Computed values

Task: estimate the PBEsol result for a (001)-oriented orthorhombic SnGe surface (space group Pmma) (6.2 Å film, hydrogen-capped).
Answer: EA 4.25 eV

Task: estimate the HSE06 result for SmOCl (space group P4/nmm).
Answer: maximum atom-resolved spin moment 4.887 Bohr magnetons

Task: estimate the MACE-MPA-0 (machine-learned potential) result for orthorhombic Ti4Hf2SiGeO16 (space group I222).
Answer: bulk elastic modulus 176 GPa

Q: What does PBEsol give for As_Si (9-fold site) in orthorhombic pentatantalum trisilicide (space group Fmmm) (1 in 12)?
A: The unit-cell parameter a is 9.201 Å, the unit cell dimension b is 9.225 Å, the unit-cell edge length c is 11.83 Å, the mean distance between the dopant and its 9 nearest neighbours is 2.609 Å and the atomic volume change ΔΩ/Ω0 is 0.350 %.

Task: estimate the r2SCAN result for orthorhombic Zn2Hg2CdTe5 (space group Imm2).
Answer: unit-cell parameter a 4.504 Å, unit cell dimension b 4.508 Å, unit-cell edge length c 32.09 Å, mass per unit volume 6.538 g/cm^3, mean NN distance 2.750 Å and minimum distance between any two atoms 2.673 Å

Task: estimate the HSE06@PBE result for a (100)-oriented monoclinic CdPb3Te4 surface (space group C2/m) (14.6 Å film).
Answer: ionization potential 4.34 eV

Q: What does HSE06@PBE give for a (10-10) film of ZnTe (about 11 Å thick, with Se for the outermost Te)?
A: The EA is 3.50 eV.

Q: What does PBE give for a (11-20)-oriented rhombohedral TaHfC2 surface (space group R-3m) (4.8 Å film)?
A: The work function Φ is 3.85 eV.

Task: estimate the revTPSS result for lautite (CuAsS).
Answer: DOS within ~0.4 eV of EF 0.100 states/eV per atom

Task: estimate the PBEsol result for a neutral Al vacancy (next to 1 As and 3 P) in Al5P4As (space group Cm) (30-atom cell) (remark: doubtful: it relaxed to a cell whose proportions differ from the given one's by over 8%).
Answer: net spin magnetisation per cell 1.109 Bohr magnetons and maximum atom-resolved spin moment 0.161 Bohr magnetons

Q: What does r2SCAN give for tetragonal CrV5Si2 (space group P-4m2)?
A: The formation energy per atom is -0.47 eV per atom.

Q: What does HSEsol give for a (11-20)-oriented rhombohedral CdPbSeTe surface (space group R3m) (4.3 Å film)?
A: The EA is 3.39 eV.